{"formula": "Ga5V4O16(PO4)·H2O", "sg": "P1", "xc": "DFT (r2SCAN)", "E_form [eV atom⁻¹]": -2.17}
{"formula": "zinc palladium hafnium oxide (Zn16PdHf15O48)", "sg": "R3", "xc": "hybrid DFT (HSE06)", "E_form [eV atom⁻¹]": -2.60}
{"formula": "Hf-Zn-Ga compound HfZnGa2", "sg": "I4/mmm", "xc": "DFT (r2SCAN)", "E_form [eV atom⁻¹]": -0.35}
{"formula": "lithium lead mercury telluride (Li2PbHgTe4)", "sg": "I-42m", "xc": "r2SCANh", "E_form [eV atom⁻¹]": -0.55}
{"formula": "HfTi3Si4O16", "sg": "P-4m2", "xc": "DFT (r2SCAN)", "E_form [eV atom⁻¹]": -3.14}
{"formula": "CaB3N", "sg": "P4/mbm", "xc": "DFT (r2SCAN)", "E_form [eV atom⁻¹]": -0.65}
{"formula": "CaBiZnO2(PO4)", "sg": "Pnma", "xc": "DFT (r2SCAN)", "E_form [eV atom⁻¹]": -2.31}
{"formula": "francium oxide (Fr2O)", "sg": "R-3m", "xc": "r2SCAN+rVV10", "E_form [eV atom⁻¹]": -1.15}
{"formula": "CuPd7O12", "sg": "P2/m", "xc": "DFT (r2SCAN)", "E_form [eV atom⁻¹]": -0.51}
{"formula": "Tm2Hf2O7", "sg": "P1", "xc": "hybrid DFT (HSE06)", "E_form [eV atom⁻¹]": -3.70}
{"formula": "magnesium aluminum carbide (MgAl2C2)", "sg": "P42/nmc", "xc": "HSEsol", "E_form [eV atom⁻¹]": -0.03}
{"formula": "Ag-Au-Zn compound AgAu2Zn2", "sg": "C2/m", "xc": "DFT (r2SCAN)", "E_form [eV atom⁻¹]": -0.16}
{"formula": "lithium tantalum tungsten oxide (LiTaWO6)", "sg": "R3", "xc": "DFT (r2SCAN)", "E_form [eV atom⁻¹]": -2.66}
{"formula": "Ni2Nb9S6", "sg": "P-62m", "xc": "r2SCAN+rVV10", "E_form [eV atom⁻¹]": -0.90}
{"formula": "Hg5Zr11N7", "sg": "R3m", "xc": "DFT (r2SCAN)", "E_form [eV atom⁻¹]": -1.27}
{"formula": "AlZr3Si2Se3", "sg": "P21/m", "xc": "DFT (r2SCAN)", "E_form [eV atom⁻¹]": -1.14}